When a single hydrogen atom on an unsupported h-BN monolayer missing one boron atom is calculated with rev-vdW-DF2 on r2SCAN+rVV10 geometries (remark: barely checked against measurements), the adsorption energy at the most favorable site (isolated-atom reference, positive if exothermic) is 5.09 eV, the E_ads(½ H₂) at the deepest site is -2.67 eV and the lowest-energy-site energy relative to adsorption on the pristine layer is -5.02 eV.
We ran PBEsol on rescaled r2SCAN geometries on the B-H pair (interstitial B and interstitial H) in Ru [P63/mmc] (96-site supercell, 4.70 Å apart, sharing no host neighbours, B beside 6 Ru, H beside 6 Ru) (remark: not checked against measurements) and found that its binding energy Eb (positive values indicate an attractive interaction) is -0.015 eV.
We ran RPBE on rescaled r2SCAN geometries on the Mn-O pair (Mn on Cu's site and interstitial O) in Cu [Fm-3m] (108-site supercell, 3.05 Å apart, sharing 3 host neighbours, O beside 6 Cu) (remark: not checked against measurements) and found that its binding energy Eb (positive values indicate an attractive interaction) is -0.010 eV.
When the substitutional Mn-Mn pair on Al sites in Al [Fm-3m] (108-site supercell, 3.96 Å apart on lattice sites 3.99 Å apart, 4 shared host neighbours, parallel moments) is calculated with RPBE on rescaled r2SCAN geometries (remark: the same calculation in r2SCAN missed its lab check on indium's pairs in Cu and Ag; may not be converged with the k-mesh), the binding energy Eb (positive values indicate an attractive interaction) is 0.023 eV.
We ran rev-vdW-DF2 on r2SCAN+rVV10 geometries on one P atom on free-standing pristine monolayer 1H-WS2 (remark: barely checked against measurements; a lower state that displaces an atom of the sheet isn't counted) and found that its adsorption energy at the most favorable site (isolated-atom reference, positive if exothermic) is 0.75 eV.
When one W atom on free-standing pristine monolayer 1T-PtS2 is calculated with HSE06+rVV10 on r2SCAN+rVV10 geometries (remark: the same calculation in r2SCAN+rVV10 missed its lab check; may not be converged; at its deepest site the atom has taken the place of one Pt, which it pushed off), the binding energy at the most stable site, relative to the free atom (positive = bound) is 5.76 eV.
When isolated Ca atom on substrate-free 1T-PtS₂ single layer with a cross-layer S vacancy pair on nearest-neighbour top and bottom sites is calculated with r2SCAN+rVV10 (remark: this method missed its lab check; the empty opening is metastable), the binding energy at the most stable site, relative to the free atom (positive = bound) is 5.30 eV, the transition-state energy for penetration relative to the free atom is -2.96 eV, the energy relative to bulk Ca at its deepest site is -3.06 eV, the formation energy of the pass-through transition state, referenced to bulk Ca is -0.73 eV, the energy change from an adatom on the pristine sheet to the most stable site is -2.19 eV and the ETS for penetration vs. adatom on the pristine sheet is 0.14 eV.
When one P atom on free-standing single-layer 1H-WSe₂ with an opposite-face Se divacancy of minimal separation is calculated with r2SCAN+rVV10 (remark: barely checked against measurements), the adsorption energy at the most favorable site (isolated-atom reference, positive if exothermic) is 4.62 eV and the lowest-energy-site energy relative to adsorption on the pristine layer is -4.24 eV.
We ran rev-vdW-DF2 on r2SCAN+rVV10 geometries on one Ti atom on a suspended 1H-MoS₂ monolayer having a single upper-face S vacancy, with 4% biaxial tensile strain (remark: the same calculation in r2SCAN+rVV10 missed its lab check) and found that its binding energy at the most stable site, relative to the free atom (positive = bound) is 5.78 eV, its transition-state energy for penetration relative to the free atom is -2.95 eV, its energy change from an adatom on the pristine sheet to the most stable site is -2.87 eV and its ETS for penetration vs. adatom on the pristine sheet is -0.04 eV.
We ran RPBE on r2SCAN+rVV10 geometries on one Cd atom on free-standing monolayer GaSe with one Se vacancy in the upper face (remark: the same calculation in r2SCAN+rVV10 missed its lab check; a lower state that displaces an atom of the sheet isn't counted) and found that its binding energy at the most stable site, relative to the free atom (positive = bound) is -0.08 eV and its energy change from an adatom on the pristine sheet to the most stable site is -0.07 eV.
When one Cs atom on a free-standing 1H-WSe₂ monolayer with an Se tetravacancy, two adjacent sites vacant in both the top and bottom faces is calculated with r2SCAN+rVV10 (remark: this method missed its lab check), the binding energy at the most stable site, relative to the free atom (positive = bound) is 3.00 eV, the transition-state energy for penetration relative to the free atom is 0.40 eV, the energy relative to bulk Cs at its deepest site is -2.22 eV, the formation energy of the pass-through transition state, referenced to bulk Cs is 1.18 eV, the energy change from an adatom on the pristine sheet to the most stable site is -1.54 eV and the ETS for penetration vs. adatom on the pristine sheet is 1.86 eV.
When single F atom on free-standing graphene, divacancy with 4 rim C → O substitutions is calculated with HSE06-D3(BJ) on r2SCAN+rVV10 geometries (remark: barely checked against measurements), the adsorption energy at the most favorable site (isolated-atom reference, positive if exothermic) is 2.90 eV, the E_ads(½ F₂) at the deepest site is -2.14 eV and the lowest-energy-site energy relative to adsorption on the pristine layer is -1.65 eV.